Computed values

crystal & space group & theory & result & experiment \\
\hline
lead hafnium oxide & Pna2_1 & r2SCAN meta-GGA & density 10.21 g/cm³; energy above competing phases 25 meV/atom; cohesive energy 6.30 eV/atom & - \\
Zr2Al5Sn & P4/mmm & r2SCAN meta-GGA & density 4.94 g/cm³; energy above competing phases 55 meV/atom; cohesive energy 4.51 eV/atom; states at Fermi level 0.21 per eV per atom & - \\
Ra3ScPo2S3 & P4/nmm & r2SCAN+rVV10 & density 6.49 g/cm³; energy above competing phases 87 meV/atom; cohesive energy 4.50 eV/atom & - \\
NpAu2In & Fm-3m & r2SCAN meta-GGA & density 14.01 g/cm³; cohesive energy 4.00 eV/atom; states at Fermi level 0.48 per eV per atom & - \\
lead difluoride & Fm-3m & r2SCAN meta-GGA & density 7.84 g/cm³; energy above competing phases -196 meV/atom; cohesive energy 4.08 eV/atom & density = 7.74 g/cm³ (fluorite, single crystal, 296.55 K); PbF2 (phase not stated): cohesive energy = 3.51 eV per atom (heats of formation) \\
Ni7B3 & P63mc & r2SCAN meta-GGA & density 8.24 g/cm³; energy above competing phases 16 meV/atom; cohesive energy 5.34 eV/atom; states at Fermi level 0.50 per eV per atom & - \\
CaTbAl4 & R-3m & BEEF-vdW & density 4.10 g/cm³; states at Fermi level 0.51 per eV per atom & - \\
Hf2Pt5Au & P-62m & r2SCAN meta-GGA & density 19.38 g/cm³; energy above competing phases 40 meV/atom; cohesive energy 6.58 eV/atom; states at Fermi level 0.21 per eV per atom & - \\
YAuS2 & P6_3/mmc & r2SCAN+rVV10 & density 5.53 g/cm³; energy above competing phases 77 meV/atom; cohesive energy 5.04 eV/atom & - \\
Li3CuO2 & R32 & r2SCAN meta-GGA & density 3.24 g/cm³; energy above competing phases 244 meV/atom & - \\
ZrCo2Si2 & I4/mmm & r2SCAN meta-GGA & density 6.63 g/cm³; energy above competing phases -57 meV/atom; cohesive energy 5.64 eV/atom; states at Fermi level 0.41 per eV per atom & - \\
IrZn2 & Cmcm & GGA-PBEsol & density 13.27 g/cm³; states at Fermi level 0.21 per eV per atom & - \\
K3AlO3 & C2/m & r2SCAN meta-GGA & density 2.66 g/cm³; cohesive energy 4.27 eV/atom & - \\
K3RhBr6 & P21/c & r2SCAN meta-GGA & density 3.59 g/cm³; energy above competing phases 27 meV/atom; cohesive energy 3.00 eV/atom & - \\
PbSb2O6-type strontium metaantimonate & - & r2SCAN meta-GGA & density 5.42 g/cm³; energy above competing phases -104 meV/atom; cohesive energy 4.74 eV/atom & - \\
K4GeSe4 & P-43n & r2SCAN+rVV10 & density 3.15 g/cm³; energy above competing phases -35 meV/atom; cohesive energy 3.25 eV/atom & K4GeSe4 (cubic): density = 3.155 g/cm³ (203 K, X-ray density) \\